First-principles data

The (11-20) surface of Cd2STe in R3m (8.7 Å film) was studied in WC (remark: doubtful: it includes the strain energy of another functional's geometry), where its E_surf equals 0.24 J/m^2. Within mBEEF, CrV(010) surface in Cmmm (t_film = 10.4 Å) is found to have an E_surf of 2.91 J/m^2. SnRhIrLaP(100) surface in P4/nmm (t_film = 6.2 Å) was studied in PET-OMat-S (machine-learned potential), where its E_surf equals 0.89 J/m^2. Within r2SCAN, Zn2CdSe2Te(11-20) surface in P3m1 (t_film = 4.2 Å) is found to have an E_surf of 0.27 J/m^2. The (110) surface of Ti4MnRh3 in P4/mmm (6.3 Å film) was studied in PET-OMat-S (machine-learned potential), where its E_surf equals 2.02 J/m^2. The (11-20) surface of Cd3Zn2SSe4 in R3m (4.1 Å film) was studied in optPBE-vdW (remark: doubtful: it includes the strain energy of another functional's geometry), where its E_surf equals 0.35 J/m^2. Within MACE-MPA-0 (machine-learned potential), the (100) surface of AgAlO2 in Pna21 (5.3 Å film) is found to have an E_surf of 0.55 J/m^2. Within LDA, Al4CuNi2(010) surface in Amm2 (t_film = 6.9 Å) (remark: doubtful: it includes the strain energy of another functional's geometry) is found to have an E_surf of 2.20 J/m^2. Within HSE06, Zn3NiY(100) surface in P2_1/m (t_film = 12.1 Å) (remark: doubtful: it includes the strain energy of another functional's geometry) is found to have an E_surf of 0.99 J/m^2. PdScP(10-10) surface in P-62m (t_film = 22.6 Å) was studied in r2SCAN, where its E_surf equals 1.77 J/m^2. Within HSE06, ZnScMg2(100) surface in I4/mmm (t_film = 4.5 Å) (remark: doubtful: it includes the strain energy of another functional's geometry) is found to have an E_surf of 1.03 J/m^2. Within r2SCAN+SOC, CuZrSi(001) surface in Pnma (t_film = 10.8 Å) (remark: doubtful: it includes the strain energy of another functional's geometry) is found to have an E_surf of 2.39 J/m^2. NiRu2(001) surface in Cmcm (t_film = 6.3 Å) was studied in PBEsol, where its E_surf equals 2.70 J/m^2. Within r2SCAN, W2Ti(100) surface in I4/mmm (t_film = 11.0 Å) is found to have an E_surf of 3.30 J/m^2. RhZrAs(010) surface in Pnma (t_film = 7.8 Å) was studied in WC (remark: doubtful: it includes the strain energy of another functional's geometry), where its E_surf equals 2.20 J/m^2. Within SG4, Zn3Mo(0001) surface in P6_3/mmc (t_film = 11.1 Å) (remark: doubtful: it includes the strain energy of another functional's geometry) is found to have an E_surf of 1.94 J/m^2. Au2InSb(11-20) surface in R-3m (t_film = 6.3 Å) was studied in HISS (remark: doubtful: it includes the strain energy of another functional's geometry), where its E_surf equals 0.67 J/m^2. Within vdW-DF3-opt1, V3C2(010) surface in Cmcm (t_film = 18.6 Å) (remark: doubtful: it includes the strain energy of another functional's geometry) is found to have an E_surf of 4.14 J/m^2. The (010) surface of Sc3PTe in P21/m (7.8 Å film) was studied in r2SCAN, where its E_surf equals 1.33 J/m^2. Within PBEsol, PdCaGe(010) surface in P2_1/c (t_film = 11.4 Å) is found to have an E_surf of 1.14 J/m^2. Within r2SCAN+SOC, hexagonal SnTi3(10-10) surface (t_film = 10.1 Å) (remark: doubtful: it includes the strain energy of another functional's geometry) is found to have an E_surf of 1.66 J/m^2. The (110) surface of Sc2Ag3 in I4/mmm (7.4 Å film) was studied in HSE06 (remark: doubtful: it includes the strain energy of another functional's geometry), where its E_surf equals 1.21 J/m^2. Within PBEsol, the (010) surface of WTiO4 in P21212 (9.9 Å film) is found to have an E_surf of 0.93 J/m^2. body-centered tetragonal gallium(110) surface (t_film = 10.0 Å) was studied in HSE06 (remark: doubtful: it includes the strain energy of another functional's geometry), where its E_surf equals 0.58 J/m^2. As measured, Ga (Cmce) has a mean surface energy of 0.77 J/m² (293 K).